Computed values

| crystal | symmetry | case | functional | remark | result |
|---|---|---|---|---|---|
| ScSrAs | P4/nmm, no. 129 | (101) surface plane, 11.6-Å-thick slab | DFT (LDA) | - | D(E) averaged from about 0.2 eV below to about 0.2 eV above E_F 0.992 states/eV per atom |
| AuCo2Hf2 | P4/mbm, no. 127 | (100) surface plane, 6.9-Å-thick slab | DFT-PBEsol | doubtful | D(E) averaged from about 0.2 eV below to about 0.2 eV above E_F 0.829 states/eV per atom |
| Fe3RuTi4 | P4/mmm, no. 123 | (110) surface plane, 4.2-Å-thick slab | DFT-HSE06 | - | D(E) averaged from about 0.2 eV below to about 0.2 eV above E_F 0.633 states/eV per atom |
| Al4CuRu | - | (100)-cut slab, about 12 Å thick, with indium in place of the outermost aluminum | DFT-PBEsol | doubtful | D(E) averaged from about 0.2 eV below to about 0.2 eV above E_F 0.435 states/eV per atom |
| CoLaGe2 | Cmcm, no. 63 | (001) surface plane, 8.4-Å-thick slab | DFT-HSE06 | - | D(E) averaged from about 0.2 eV below to about 0.2 eV above E_F 0.519 states/eV per atom |
| AuHf4GeN2 | P-6m2, no. 187 | - | DFT-PBEsol | - | D(E) averaged from about 0.2 eV below to about 0.2 eV above E_F 0.356 states/eV per atom; VRH shear modulus G 92.30 GPa; VRH Young's modulus 237.9 GPa; elastic constant C11 293.1 GPa; elastic constant C12 119.5 GPa; elastic constant C13 136.8 GPa |
| ZnNiTi4 | P4/mmm, no. 123 | (110) surface plane, 8.4-Å-thick slab | DFT-HSE06 | - | D(E) averaged from about 0.2 eV below to about 0.2 eV above E_F 0.479 states/eV per atom; largest atomic spin magnetic moment 1.277 Bohr magnetons |
| Co2CuAl3 | P4/mmm | (110) surface, 6.0 Å film | DFT-PBEsol | - | D(E) averaged from about 0.2 eV below to about 0.2 eV above E_F 0.613 states/eV per atom; spin polarization near the Fermi level -16.31 % |
| AgAu2Mn | I-4m2, no. 119 | - | DFT-r2SCAN | - | D(E) averaged from about 0.2 eV below to about 0.2 eV above E_F 0.332 states/eV per atom; mean carrier speed at the Fermi energy 9.014 10⁵ m/s; spin polarization near the Fermi level -20.01 %; largest atomic spin magnetic moment 4.402 Bohr magnetons |
| Al2CoSi2 | C2/m, no. 12 | (010) surface plane, 7.3-Å-thick slab | HISS | - | D(E) averaged from about 0.2 eV below to about 0.2 eV above E_F 0.192 states/eV per atom |
| Ni3Ba | R-3m, no. 166 | - | v2-sregTM | - | D(E) averaged from about 0.2 eV below to about 0.2 eV above E_F 0.932 states/eV per atom; mean carrier speed at the Fermi energy 2.815 10⁵ m/s |
| CoTa4Si | P4/mcc, no. 124 | (101) surface plane, 5.8-Å-thick slab | HISS | - | D(E) averaged from about 0.2 eV below to about 0.2 eV above E_F 0.436 states/eV per atom |
| Zr2Al3 | P4/m | (110) surface, 14.0 Å film | DFT-HSE06 | - | D(E) averaged from about 0.2 eV below to about 0.2 eV above E_F 0.504 states/eV per atom |
| Ga2Ag2Mg2Ba | R-3m, no. 166 | (11-20) surface plane, 11.3-Å-thick slab | DFT-r2SCAN | doubtful | D(E) averaged from about 0.2 eV below to about 0.2 eV above E_F 0.539 states/eV per atom |
| Ag2Te2Se | C2/m, no. 12 | (100) surface plane, 10.4-Å-thick slab | mBEEF | - | D(E) averaged from about 0.2 eV below to about 0.2 eV above E_F 0.398 states/eV per atom |
| CuNiPdLa2 | P2_1/m, no. 11 | - | DFT-HSE06 | - | D(E) averaged from about 0.2 eV below to about 0.2 eV above E_F 0.526 states/eV per atom |